First-principles data

compound; symmetry; system; method; remark; result
Au2Ge; Fm-3m; -; PET-OMat-S (machine-learned potential); -; B0 93 GPa
tetragonal Ga2CuFe; P4/mmm, tetragonal; -1.2% strain applied along the [001] axis; DFT (PBEsol); -; net magnetization 0.4 μB/atom
TaMoIr2Co4; Cmmm; -; DFT (PBEsol); -; E_form -0.3 eV per atom
CdHgZn2S4; Fmm2; -; Stillinger-Weber (force field); -; average volume per atom 22 Å^3/atom
trigonal AuPdSb2; P-3m1, trigonal; at 4 GPa; hybrid DFT (HSE06); -; "DOS within ~0.2 eV of EF 0.323 states/eV per atom; mean Fermi speed 9.139 10⁵ m/s"
cubic Li3SeH; Pm-3m, cubic; -0.5% (111) biaxial strain; hybrid DFT (HSE06); -; calculated energy band gap 4.5 eV
hexagonal OsO2F4; P61, hexagonal; +0.5% (0001) biaxial strain; rVV10; without LO-TO splitting; ω_max(Γ) 958 1/cm
tetragonal NbCaNO2; I4/mcm, tetragonal; -; hybrid DFT (HSE06); -; calculated Eg (direct) 1.821 eV
cubic RuScNaH6; F-43m, cubic; -; DFT (r2SCAN); -; directionally averaged hole effective mass (harmonic mean) 5.544 m_0
rhombohedral PtSnNbTe6; R3, rhombohedral; +1% (0001) biaxial strain; rVV10; -; calculated energy band gap 0.0 eV
orthorhombic InHf3O; Cmcm, orthorhombic; -; EV93; -; DOS within ~0.2 eV of EF 0.446 states/eV per atom
ZnHgTe2; P21/m; -; rev-vdW-DF2; -; "D_calc 6.894 g/cm^3; average nearest-neighbour interatomic distance 2.666 Å; unit-cell edge length a 6.223 Å; b-axis lattice constant 4.407 Å; unit cell dimension c 9.155 Å; β (conventional cell) 90.44 deg"
Mn3Cr5Fe3Si5; R3m; -3% biaxial strain in the (0001) plane; r2SCAN+rVV10; -; net magnetization 0.8 μB/atom
hexagonal InSc2Te; P63/mmc, hexagonal; -; DFT (PBEsol); -; E_form -0.7 eV per atom
KTl3I4; Cmmm; -; r2SCAN-L; -; calculated Eg (direct) 2.623 eV
orthorhombic Ga2Cu3Ag3; Pmmm, orthorhombic; -; DFT (LDA); -; DOS within ~0.2 eV of EF 0.290 states/eV per atom
BeCd3Te4; I-42m; +2.25% shear strain between [100] and [001]; hybrid DFT (HSE06); -; "average nearest-neighbour interatomic distance 2.601 Å; shortest bond length from Cd to its first coordination sphere 2.820 Å; distance from cadmium to the furthest atom in its first coordination sphere 2.862 Å"
orthorhombic Al4SrBaS4Se4; C222, orthorhombic; -; mBJ; -; calculated Eg (direct) 4.492 eV
triclinic Fe3MoB4; P-1, triclinic; -; MACE-MPA-0 (machine-learned potential); -; average volume per atom 9 Å^3/atom
CoTeBr; P21/m; -; rev-vdW-DF2; -; average volume per atom 23 Å^3/atom
C14 YOs2; P63/mmc; +1.2% biaxial strain in the (0001) plane; DFT (r2SCAN); doubtful; total energy per atom referenced to zero strain 4.022 meV per atom
trigonal PbTiScN; P-3m1, trigonal; ordered P-3m1 structure with 0% unlike-atom pairs; DFT (r2SCAN); -; average volume per atom 16 Å^3/atom
triclinic Al4Zn4CaSrN8; P1, triclinic; -; SevenNet-0 (machine-learned potential); without LO-TO splitting; ω_max(Γ) 678 1/cm
orthorhombic OF2; Pnma, orthorhombic; at 8 GPa; DFT (LDA); doubtful; directionally averaged hole effective mass (harmonic mean) 3.083 m_0